compound; case; functional; remark; result
otherwise H-covered Si(001)-2×1; band of the symmetric Si-B stretch of BH2 bonded to two Si (one mode per cell) at the reacting site after the step B2H6(g) → BH3* + BH3(g) (at the two atoms of one dimer (bare Si and bare Si)), 2.4 nm² cell; r2SCAN+rVV10; the product may have lower forms; "d_avg of the bonds involved in the stretching mode 2.059 Å; longitudinal Cartesian force constant between the bonded atoms 7.5 eV/Å²"
α-cristobalite SiO2(101) surface with 4.9 single silanol groups per nm²; band of the antisymmetric Ge-O stretch of OH bonded to Ge (one mode per cell) at the reacting site before the step Ge-O-H* + HfCl4 → Ge-O-HfCl3* + HCl (earlier: GeCl4 binds at O-H and loses Cl as HCl, then H2O replaces the grafted group's Cl with OH, releasing HCl (three times)), cell covering 1.6 square nanometres; rev-vdW-DF2; -; d_avg of the bonds involved in the stretching mode 1.762 Å
β-Si3N4(0001) with 6.0 NH2 and 6.0 NH per nm²; "band of the Ru-N stretch of NH bonded to Ru and Si (mixed with the skeletal bend at Si bonded to four N; one mode per cell) at the reacting site after the step N-H* + Ru(EtCp)(dmpd) → N-Ru(EtCp)* + Hdmpd (dmpd = 2,4-dimethylpentadienyl), 1.5 nm² cell"; rev-vdW-DF2; the product may have lower forms; d_avg of the bonds involved in the stretching mode 1.938 Å
hydroxylated h-La2O3(0001) (10.0 OH nm⁻²); "band of the antisymmetric La-O stretch of OH bonded to three La (mixed with the bend of OH bonded to three La; 4 modes per cell), cell covering 1.2 square nanometres"; rev-vdW-DF2; one of several forms of this termination; d_avg of the bonds involved in the stretching mode 2.488 Å
hydroxylated (-111) surface of monoclinic HfO2 with 2.3 terminal OH/nm² and 2.3 bridging OH/nm²; "band of the symmetric Hf-O stretch of OH bonded to two Hf (mixed with the antisymmetric Hf-O stretch of O bonded to four Hf; one mode per cell) at the reacting site after the step O-HfCl3* + H2O → O-HfCl2(OH)* + HCl (earlier: HfCl4 binds at O-H and loses Cl as HCl), cell covering 1.3 square nanometres"; GGA-PBEsol; the product may have lower forms; d_avg of the bonds involved in the stretching mode 2.094 Å
clean (111) surface of rhodium; band of the symmetric Rh-O stretch of O bonded to three Rh (2 modes per cell) at the reacting site after the step O2 → O* + O* (O2 dissociates at its O-O bond), cell covering 1.0 square nanometres; rev-vdW-DF2; the product may have lower forms; d_avg of the bonds involved in the stretching mode 1.994 Å
pristine InAs(110); band of the symmetric C-H stretch of CH3 bonded to N (one mode per cell) at the reacting site after the step SiMe3(NMe2) → SiMe3* + NMe2*, cell covering 1.6 square nanometres; GGA-PBEsol; the product may have lower forms; d_avg of the bonds involved in the stretching mode 1.117 Å
clean 2×1-reconstructed Si0.5Ge0.5(001) surface; "band of the Si-H stretch of SiH3 bonded to Si (the higher in wavenumber of 2 such; 2 modes per cell) at the reacting site after the step Si2H6(g) → Si2H5* + H* (at the two atoms of one dimer (bare Si and bare Si)), cell covering 2.5 square nanometres"; r2SCAN+rVV10; the product may have lower forms; "d_avg of the bonds involved in the stretching mode 1.485 Å; longitudinal Cartesian force constant between the bonded atoms 16.6 eV/Å²"
a-InGaZnO4 terminated by OH at an areal density of 6.9 nm⁻²; "band of the symmetric Si-Cl stretch of Cl bonded to Si (the 2nd highest in wavenumber of 3 such; one mode per cell) at the reacting site before the step O-Si(SiCl3)Cl2* + H2O → O-Si(SiCl3)Cl(OH)* + HCl (earlier: Si2Cl6 binds at O-H and loses Cl as HCl; SiCl3 = trichlorosilyl), cell covering 1.2 square nanometres"; rev-vdW-DF2; one small patch, and a learned potential made the glass; d_avg of the bonds involved in the stretching mode 2.069 Å
clean (0001) surface of ruthenium; "band of the antisymmetric Ru-C stretch of CH2 bonded to three Ru (the lower in wavenumber of 2 such; one mode per cell) at the reacting site after the step Me* → CH2* + H* (earlier: Me is adsorbed alone), cell covering 1.0 square nanometres"; r2SCAN+rVV10; the product may have lower forms; "d_avg of the bonds involved in the stretching mode 2.138 Å; longitudinal Cartesian force constant between the bonded atoms 6.4 eV/Å²"
(110) surface of GaAs with one OH group bonded to each outermost gallium and one hydrogen atom to each outermost arsenic; band of the Ga-O stretch of OH bonded to Ga (4 modes per cell) at the reacting site after the step O-H* + MoO2Cl2 → O-MoO2Cl* + HCl, cell covering 1.4 square nanometres; rev-vdW-DF2; the product may have lower forms; d_avg of the bonds involved in the stretching mode 1.831 Å
bare wurtzite ZnO(10-10); "band of the Zn-O stretch of O bonded to Mo and Zn (mixed with the Zn-O stretch of O bonded to Mo and three Zn; one mode per cell) at the reacting site after the step MoO2Cl2 → MoO2Cl* + Cl*, 1.3 nm² cell"; r2SCAN+rVV10; the product may have lower forms; "d_avg of the bonds involved in the stretching mode 1.992 Å; longitudinal Cartesian force constant between the bonded atoms 3.4 eV/Å²; band composition (share of the assigned motion) 49 %"
Mo(110), with half a layer of O in threefold hollows (2×1); band of the antisymmetric N-H stretch of weakly hydrogen-bonded NH2 bonded to two Mo (one mode per cell) at the reacting site after the step NH3 → NH2* + H* (NH3 dissociates at a bond to H), 1.1 nm² cell; r2SCAN+rVV10; the product may have lower forms; "d_avg of the bonds involved in the stretching mode 1.019 Å; longitudinal Cartesian force constant between the bonded atoms 39.3 eV/Å²; d(H···O) 2.44 Å"
clean (111) surface of iridium; "band of the antisymmetric N-C stretch of CH3 bonded to N (mixed with the rock of CH3 bonded to N; the lower in wavenumber of 2 such; one mode per cell) at the reacting site before the step NMe2* + H* → HNMe2 (earlier: HNMe2 dissociates at a bond to H), cell covering 1.0 square nanometres"; r2SCAN+rVV10; -; "d_avg of the bonds involved in the stretching mode 1.469 Å; longitudinal Cartesian force constant between the bonded atoms 17.6 eV/Å²; band composition (share of the assigned motion) 45 %"
clean (110) surface of copper; band of the Mo-O stretch of O bonded to two Cu and Mo (one mode per cell) at the reacting site after the step MoO2Cl2 → MoO2Cl* + Cl*, cell covering 1.1 square nanometres; r2SCAN+rVV10; the product may have lower forms; "d_avg of the bonds involved in the stretching mode 1.810 Å; longitudinal Cartesian force constant between the bonded atoms 24.5 eV/Å²"
W(110) with a (2×1) half-layer of O in threefold hollows; band of the antisymmetric C-H stretch of CH3 bonded to N (3 modes per cell) at the reacting site after the step SiMe3(NMe2) → SiMe3* + NMe2*, cell covering 1.1 square nanometres; rev-vdW-DF2; the product may have lower forms; d_avg of the bonds involved in the stretching mode 1.104 Å
pristine InP(110); band of the symmetric C-H stretch of CH3 bonded to N (one mode per cell) at the reacting site after the step SiMe3(NMe2) → SiMe3* + NMe2*, cell covering 1.5 square nanometres; r2SCAN+rVV10; the product may have lower forms; "d_avg of the bonds involved in the stretching mode 1.104 Å; longitudinal Cartesian force constant between the bonded atoms 26.3 eV/Å²"
OH-terminated monoclinic ZrO2(001) (7.5 bridging OH nm⁻²); band of the antisymmetric Zr-O stretch of OH bonded to two Zr (2 modes per cell) at the reacting site after the step O-H* + MoO2Cl2 → O-MoO2Cl* + HCl, cell covering 1.1 square nanometres; GGA-PBEsol; the product may have lower forms; d_avg of the bonds involved in the stretching mode 2.099 Å
GaN(10-10), with one NH2 on each top Ga and one H on each top N; band of the symmetric C-H stretch of CH3 bonded to Si (3 modes per cell) at the reacting site after the step N-H* + SiMe3(NMe2) → N-SiMe3* + HNMe2, 1.0 nm² cell; GGA-PBEsol; "another conformer than in r2SCAN+rVV10; the product may have lower forms"; d_avg of the bonds involved in the stretching mode 1.105 Å
(2×1)-reconstructed Ge(100) surface with each dimer capped by one SH and one H and all SH on the same side of the row; "band of the Ge-S stretch of S bonded to Ge and Hf (mixed with the Hf-S stretch of S bonded to Ge and Hf; one mode per cell) at the reacting site after the step S-H* + Hf(NMe2)4 → S-Hf(NMe2)3* + HNMe2, cell covering 1.3 square nanometres"; GGA-PBEsol; the product may have lower forms; d_avg of the bonds involved in the stretching mode 2.228 Å